Computed values

Q: What does r2SCAN meta-GGA give for a Li atom occupying a Zn lattice site paired with a Li atom occupying a Zn lattice site in zinc-blende ZnSe (charge 0, atom: Se with 1 Se at 2.45 Å, 1 Li at 2.52 Å and 2 Zn at 2.52 Å, 2.5 Å from the defect)?
A: The ground-state Bader charge of Se is -0.50 e and the change in Se Bader charge relative to the perfect crystal is 0.30 e.

Q: What does r2SCAN ΔSCF on r2SCAN+rVV10 geometries give for a C atom (in C6H19HfN4; bonded to 3 H and N; one of 2 alike) of the adsorbed product of the step N-Hf(NEtMe)3* + N2H4 → N-Hf(NEtMe)2(NHNH2)* + HNEtMe (earlier: Hf(NEtMe)4 binds at N-H and loses NEtMe as HNEtMe) on (0001) surface of β-Si3N4 with NH2 and NH coverages of 6.0 and 6.0 nm⁻² (coverage 0.67 per nm²) (remark: not checked against measurements; the product may have lower forms)?
A: The core-level C 1s binding-energy shift relative to C bonded to 3 H and N in gaseous Hf(NEtMe)4, a mean over 4 such atoms is -1.42 eV, the initial-state C 1s binding energy shift vs. C bonded to 3 H and N in gas-phase Hf(NEtMe)4, mean of 4 such atoms is -0.77 eV and the final-state part of the C 1s binding-energy shift vs. the mean of 4 C atoms bonded to 3 H and N in gas-phase Hf(NEtMe)4 is -0.65 eV.

Q: What does rev-vdW-DF2 give for a lone Ta adatom on an octahedrally coordinated (1T) HfS2 monolayer (remark: the same calculation in r2SCAN+rVV10 missed its lab check on barriers)?
A: The Ed (hopping, easiest direction) is 0.963 eV.

Task: estimate the LAK on r2SCAN geometries result for a Ga atom (bonded to 4 O; 3.61 Å from the defect) at an O vacancy holding one H (charge +1; as H on metal; the missing O was bonded to 2 Ga and 1 Zn; nearest metals Ga at 1.8 Å, Ga at 2.7 Å, Zn at 3.0 Å, Zn at 3.5 Å and Ga at 3.6 Å) in amorphous Ga-Zn oxide (Ga:Zn = 1:1) (remark: such values missed their lab check; a learned potential made the glass).
Answer: C_Q (e²qQ/h) of ⁷¹Ga 19.9 MHz

Task: estimate the r2SCAN meta-GGA result for an In atom (bonded to 6 O; 3.60 Å from the defect) at an O vacancy (charge 0; the missing O was bonded to 2 In and 1 Zn; nearest metals In at 1.5 Å, In at 1.9 Å, Zn at 2.1 Å, Zn at 3.6 Å and In at 3.6 Å) in amorphous InZnO_x (In/Zn = 2/1) (remark: such values missed their lab check, which had only other elements; a learned potential made the glass; includes a lasting rearrangement of the glass).
Answer: QCC C_Q for In-115 171 MHz and electric field gradient asymmetry parameter 0.39

Q: What does DD-PBE0 on HSE06 geometries give for Os on Al's site in wurtzite AlN (P63mc) (charge -1, spin 1, about C3v symmetry, nucleus: Os with 4 N at 2.11 to 2.17 Å, part of the defect and with the most spin) (remark: transition-metal guests' couplings missed their lab check; much of the isotropic part may be the PAW potential's error; the PAW potential made test molecules' isotropic parts too large; the orbital term is left out, and may be large; the isotropic part lacks core polarization)?
A: The isotropic part of the ¹⁸⁹Os hyperfine tensor is -208 MHz.

Task: estimate the HSE06//r2SCAN+rVV10 result for the removal of one surface atom as SiCl(g) on initially bare Si0.5Ge0.5(100), with buckled dimers (p(2×2)), after adsorbing 4.9 Cl per nm² (1.23 nm² cell) (remark: not checked against measurements; an upper bound; its electronic state is in doubt; one random arrangement of the alloy).
Answer: E_removal (easiest site found, any ligands from the surface) 4.63 eV

Task: estimate the r2SCAN+rVV10 result for one C atom on free-standing monolayer h-BN with a four-atom hole (one N and its three neighbours) whose 6 rim atoms each carry one H (remark: not checked against measurements).
Answer: further energy gain over its best ordinary site (at a site where it displaces an atom of the sheet, at coarser settings) 1.39 eV

Task: estimate the PBEsol ΔSCF on r2SCAN+rVV10 geometries result for a surface Si atom (bonded to 3 Si, and to N of the adsorbate; 1.9 Å below the adsorbate-free surface's top heavy atom) beside reacted tBuNH2 (bonded to the surface, from which Cl came loose) on Cl-terminated Si(100)-(2×1) (one Cl per dimer atom) (coverage 0.85 per nm²) (remark: other products may be lower).
Answer: EB(Si 2p3/2) (adsorbate-free surface E_vac = 0, calibrated to one experimental line) 106.01 eV and Si 2p3/2 core-level shift with respect to the substrate line 1.00 eV

Task: estimate the r2SCAN on HSE06 geometries result for Ga on P's site in zinc-blende GaP (F-43m) (charge +1, spin 3/2, about Td symmetry, nucleus: Ga with 4 P at 2.35 to 2.37 Å, 5.97 Å from the atom with the most spin, mean of 12 alike) (remark: the ground state is unsure; the isotropic part lacks core polarization; in a test radical the isotropic part was over 25% off the all-electron value).
Answer: ⁶⁹Ga isotropic hyperfine coupling 11.8 MHz and anisotropic part (A∥ − a_iso)/2 of the ⁶⁹Ga hyperfine interaction 2.09 MHz

Q: What does r2SCAN on r2SCAN+rVV10 geometries give for a surface Mo atom (bonded to 10 Mo, and to F of the adsorbate; 0.1 Å above the adsorbate-free surface's top heavy atom; one of 4 alike) beside intact adsorbed TaF5 on bare Mo(110) (coverage 0.89 per nm²) (remark: partly dissociated, with a bond stretched by over 18%)?
A: The ground-state Bader charge of Mo is 0.16 e, the Bader charge of Mo with the core hole (hole charge included) is -0.25 e and the CLS_max − CLS_min for Mo 3d5/2 over like atoms (initial state) is 0.20 eV.

Q: What does PBE0-D3(BJ)/SMD//B3LYP-D4 give for the aqueous cleavage of the Hf-O bond of Hf(OH)3-OTi(OH)3 (a cluster model of doped or mixed HfO2) by F⁻ (3 further explicit waters, etchant at 1 mol/L, a path on which the metal first binds the new group) (remark: this method missed its lab check; includes the metal's uptake of water; the metal may hold too few waters; forms with a further bridge, which can be much lower, were left out)?
A: The Gibbs energy of activation Δ‡G for TS1 measured from the isolated reactants (formation of the Hf-F bond, 25 °C) is 7.7 kJ mol⁻¹, the Gibbs energy with respect to the infinitely separated reactants of the intermediate with the bond intact and a new group other than water coordinated to the metal at 25 °C is -62.4 kJ mol⁻¹ and the Gibbs energy of the Hf–O cleavage transition state (TS2) at 25 °C measured from the reactants at infinite separation is 1.1 kJ mol⁻¹.

Q: What does HSE06 hybrid DFT give for a C atom occupying an O lattice site paired with an Y atom occupying a Hf lattice site in HfZrO4 (HZO) (#7) (polar orthorhombic phase, Hf and Zr in alternate (001) planes, charge 0, spin 1/2, on the O site with 2 Hf and 2 Zr at a mean 2.19 Å, about C1 symmetry, nucleus: O with 1 C at 1.43 Å, 2 Zr at 2.17 to 2.22 Å and 2 Hf at 2.58 to 2.73 Å, 1.43 Å from the atom with the most spin) (remark: this charge is never the stable one)?
A: The ¹⁷O isotropic hyperfine coupling constant is -11.7 MHz, the axial component of the ¹⁷O hyperfine tensor, (A∥ − A_iso)/2 is -18.6 MHz, the ¹⁷O quadrupole coupling constant is -7.61 MHz, the asymmetry parameter η is 0.13, the N↑ − N↓ in the atom's Voronoi cell is 0.106 electrons and the atomic s spin population ρs (PAW sphere) is 0.002 electrons.

Q: What does r2SCAN+rVV10 give for a Mn adatom on Hf(0001) (remark: this method missed its lab check on metal adatoms; the adatom is metastable, as it's lower once it enters or rearranges the surface; the slab's magnetism may be an artefact)?
A: The energy change on adsorbing an isolated atom on the surface (negative if bound) is -3.236 eV.

Q: What does r2SCAN ΔSCF on HSE06 geometries give for an O atom (bonded to 1 Zn at 1.91 Å and 2 In at 2.04 to 2.14 Å; 5.2 Å from the defect's centre; 5.3 Å into the amorphous InGaZnO4 from the interface) at a Ga vacancy with added 2 H (charge +2; spin moment 1 μB; 2.3 Å into the amorphous InGaZnO4 from the interface) in a stack of amorphous HfO2 on amorphous InGaZnO4 (remark: atoms' shifts narrowly missed their lab check; one small model of the interface; the mean of any spin-split line; includes a wider rearrangement of the stack; atoms move off their sites)?
A: The XPS binding-energy shift of O 1s from the same atom's defect-free value is 0.02 eV.

Q: What does r2SCAN meta-GGA give for migration of the He interstitial in Ti (titanium) (#194) (remark: not checked against measurements)?
A: The classical (001) in-plane migration barrier (no ZPE) is 0.35 eV and the ZPE-corrected diffusion barrier in the (001) plane is 0.29 eV.

Task: estimate the r2SCAN meta-GGA result for a Zn atom (bonded to 4 O; 3.99 Å from the defect) at an O vacancy (charge 0; the missing O was bonded to 2 Ga and 1 Zn; nearest metals Zn at 1.5 Å, Ga at 1.9 Å, Ga at 2.4 Å, Zn at 3.2 Å and Zn at 3.4 Å) in amorphous GaZnO_x (Ga/Zn = 1/2) (remark: not checked against measurements; a learned potential made the glass; with the core hole its sign may differ).
Answer: Zn 1s binding energy shift in the initial-state approximation, relative to the Zn mean in the pristine film -0.29 eV and change in the atom's initial-state Zn 1s binding energy on introducing the defect -0.27 eV

Q: What does a mean-field microkinetic model on RPBE//rev-vdW-DF2 (worse than guessing on published processes) give for IrAl thermal ALD with alternating IrF6 and Al(C2H5)3 pulses, IrF6 first, on IrAl(110) with mixed Al–Ir termination (doses: 10 Pa for 2 s then 100 Pa for 10 s, with 5 s purges) (remark: this model missed its lab check; saturation is unsure, as dense layers rebuild the surface; no growth of IrAl, with solid C favoured; that may be false, as this functional puts deposition too far uphill)?
A: The net growth per cycle of aluminum at a deposition temperature of 400 °C is 0.00 atoms/nm² and the net growth per cycle of iridium at a deposition temperature of 400 °C is 0.020 atoms/nm².

Q: What does r2SCAN on HSE06 geometries give for a Ru atom occupying a Ge lattice site in rutile germanium dioxide (charge 0, spin 1, about D2h symmetry, nucleus: Ge with 6 O at 1.88 to 1.91 Å, 3.44 Å from the atom with the most spin, mean of 4 alike) (remark: the isotropic part lacks core polarization)?
A: The ⁷³Ge isotropic HF parameter a is 1.47 MHz and the ⁷³Ge axial hyperfine parameter b (defined by A∥ = a + 2b) is -0.04 MHz.

Q: What does PBEsol on HSE06 geometries give for a Ni atom occupying a La lattice site in A-type lanthanum oxide (charge 0, spin 3/2, about C3v symmetry, nucleus: O with 1 Ni at 1.86 Å and 3 La at 2.53 to 2.59 Å, 1.86 Å from the atom with the most spin, mean of 3 alike)?
A: The ¹⁷O isotropic hyperfine coupling constant is -11.5 MHz, the axial component of the ¹⁷O hyperfine tensor, (A∥ − A_iso)/2 is 6.02 MHz, the ¹⁷O quadrupole coupling constant is -3.54 MHz and the N↑ − N↓ in the atom's Voronoi cell is 0.280 electrons.

Q: What does r2SCAN on HSE06 geometries give for a Cu atom occupying a Zn lattice site paired with a Li atom occupying a Zn lattice site in wurtzite zinc oxide (charge -1, spin 1/2, about Cs symmetry, nucleus: Zn with 4 O at 1.95 to 1.98 Å, 3.25 Å from the atom with the most spin) (remark: the isotropic part lacks core polarization)?
A: The ⁶⁷Zn isotropic hyperfine interaction A_iso is 1.31 MHz and the axial component (A∥ − A_iso)/2 of the ⁶⁷Zn hyperfine tensor is 0.58 MHz.

Q: What does TASK on r2SCAN+rVV10 geometries give for the short-circuited CoSi2/o-Hf0.5Zr0.5O2/CoSi2 heterostructure (polar Pca2_1 phase, Si-terminated electrodes, all layers (001)-oriented) (8 cation planes thick, ordered alloy, fluorite-type CoSi2 strained to fit the film, abrupt single-domain model, polarization counted from cubic fluorite, with 1/2 O added and 1/2 H added for each outermost cation at its top interface) (remark: not checked against measurements; the electrode is strained by up to 5.1%; an electrode reconstructed; electrons in the film probably pin an interface's barrier; such voltages were far off in lab checks, mostly with the wrong sign)?
A: The built-in voltage Vbi (top minus bottom electron barrier, D = 0) is -0.17 V.

Q: What does r2SCAN meta-GGA give for the recoil ejection of TiO from the surface of (100) surface of TiN, initially bare, where 8.4 N per nm² are each replaced by 2 O (kick along the outward normal to the group TiO as a whole with ligands that it shared with its neighbours, which has 1 Ti-N, 3 Ti-O and 2 O-Ti bonds to the surface and whose Ti lies 2.55 Å below the highest atom, 0.71 nm² cell at 0 K) (remark: not checked against measurements)?
A: The frozen-fragment dissociation energy for loss of neutral TiO is 11.92 eV.

Q: What does r2SCAN on HSE06 geometries give for a B atom occupying a C lattice site paired with a B atom occupying a C lattice site in 3C-silicon carbide (3C polytype, charge -1, spin 1/2, about C2v symmetry)?
A: The total spin population on the B atoms is 0.47 electrons, the total spin population on the C atoms is 0.28 electrons and the total spin population on the Si atoms is 0.25 electrons.

Task: estimate the PBE0-D3(BJ) on r2SCAN+rVV10 geometries result for the reaction W-O + NH3 → W-NH2 + H-O of one molecule with one W-O bond in amorphous WO3 (at one 1.69 Å bond picked as typical, with the attacked W bonded to 6 O, and the leaving O to 1 W) (remark: barely checked against measurements; a learned potential made the glass; other bonds change too; its cells are open ones, with large voids; probably about 0.2 eV too low, to judge by coupled cluster on molecules; the search is unsure in glasses with a metal; includes the molecule's move from another atom, where it may react more easily; the attacked bond doesn't fully break).
Answer: Ea (from the molecule's lowest state next to the bond) 2.27 eV

Task: estimate the G0W0@ωB97X-D3(BJ)//ωB97X-D3(BJ) result for gaseous Ni(dmae)2 (name: bis(2-dimethylaminoethoxo)nickel) (remark: not checked against measurements).
Answer: vertical ionization energy from occupied level 1 (counted from the HOMO, degenerate levels as one) 7.0 eV, vertical ionization energy from occupied level 2 (counted from the HOMO, degenerate levels as one) 7.5 eV, vertical ionization energy from occupied level 3 (counted from the HOMO, degenerate levels as one) 8.1 eV, vertical ionization energy from occupied level 4 (counted from the HOMO, degenerate levels as one) 8.5 eV, vertical ionization energy from occupied level 5 (counted from the HOMO, degenerate levels as one) 8.9 eV and vertical ionization energy from occupied level 6 (counted from the HOMO, degenerate levels as one) 8.9 eV

Q: What does harmonic transition-state theory on RPBE//rev-vdW-DF2 give for Si3H8* → SiH3SiH2SiH2* + H* on the Si-terminated CoSi2(111) surface with 3.6 CO/nm² preadsorbed (1.12 nm² cell) (remark: the reactant is unbound in this method, so this means little)?
A: The 200 °C forward rate constant, log10(k/s⁻¹) is 2.9, the 300 °C forward rate constant, log10(k/s⁻¹) is 4.4 and the 400 °C forward rate constant, log10(k/s⁻¹) is 5.5.

Task: estimate the r2SCAN+rVV10 on rev-vdW-DF2 geometries result for an ordered monolayer of the amine C4H11N (R-NH2 → RNH2*, R = butyl) on bare tetragonal SrTiO3(001), SrO-ended (remark: this kind of calculation missed its lab check).
Answer: surface coverage giving the lowest energy per molecule, out of 3.3 and 4.95 3.30 molecules/nm²

Task: estimate the LAK on r2SCAN geometries result for an H atom (of a hydroxyl; nearest O at 1.001 and 1.66 Å; its O has Zn at 2.18 Å (which has 6 O), In at 2.20 Å (3 O), In at 2.28 Å (6 O)) at interstitial H (charge -1; as a hydroxyl; nearest metals Zn at 2.2 Å, In at 2.4 Å, In at 2.6 Å, In at 2.8 Å and Ga at 3.3 Å) in amorphous In-Ga-Zn-O (In:Ga:Zn = 2:3:1) (remark: such values missed their lab check, which had only other elements; a learned potential made the glass; metals trap two of the electrons, and in HSE06 such forms are almost never as stable as charge +1).
Answer: ²H quadrupole coupling constant C_Q 0.191 MHz and electric field gradient asymmetry parameter 0.09

Task: estimate the transition-state theory on RPBE with r2SCAN+rVV10's prefactor result for a single In adatom on Ru(0001), with a full layer of H in fcc hollows (remark: the same calculation in r2SCAN+rVV10 missed its lab check on barriers; only a scale, as the barrier is under 3 kT).
Answer: rate constant k_hop(25 °C) per path, easiest direction 1.6e+11 s⁻¹, rate constant k_hop(100 °C) per path, easiest direction 2.4e+11 s⁻¹, rate constant k_hop(250 °C) per path, easiest direction 3.7e+11 s⁻¹ and rate constant k_hop(400 °C) per path, easiest direction 4.8e+11 s⁻¹

Task: estimate the r2SCAN meta-GGA result for a Ga atom (neighbours O at 1.86, 1.93 and 1.99 Å; nearest metal Ga at 2.94 Å; 3.07 Å from the defect) with the most spin in its sphere at an O vacancy holding one H (charge 0; as H on metal; the missing O was bonded to 2 Ga and 1 Zn; nearest metals Ga at 1.6 Å, Zn at 2.1 Å, Ga at 2.8 Å, Ga at 3.1 Å and Ga at 3.2 Å) in amorphous GaZnO_x (Ga/Zn = 5/1) (remark: a learned potential made the glass; this form is never the stable one in HSE06).
Answer: s contribution to the local spin moment in the PAW sphere 0.193 electrons, np↑ − np↓ within the atomic PAW sphere 0.095 electrons and d-projected spin population within the atomic PAW sphere 0.006 electrons

Task: estimate the r2SCAN-D4/SMD//B3LYP-D4 result for the aqueous cleavage, by acid hydrolysis with H3O⁺, of the Zr-O bond of Zr(OSiH3)2(OH)-OSiH3 in a cluster model of zirconium silicate (3 further explicit waters, etchant at 1 mol/L, hydrolysis) (remark: this method missed its lab check; the metal has fewer neighbors than in many solids, so may react far more easily than its film; the metal may hold too few waters; ωB97M-V's barriers on metals are below measured ones; forms with a further bridge, which can be much lower, were left out).
Answer: effective activation Gibbs energy at 25 °C (maximum rise above the lowest preceding minimum, reactants included) 50.0 kJ mol⁻¹ and log10 of the reaction rate per bond in 1/s from the Eyring equation at 25 °C with 1 M etchant 4.0